According to DFT-LDA, trigonal Ta2NiS4 (P-3m1, trigonal) has a density of states within about 0.2 eV of the Fermi level of 0.547 states/eV per atom and a largest spin moment on one atom of 0.000 μB.